Ga2Al3As3Sb2 in Imm2, orthorhombic / optB86b-vdW (remark: doubtful: it includes the strain energy of another functional's geometry) / ΔHf: -0.3 eV atom⁻¹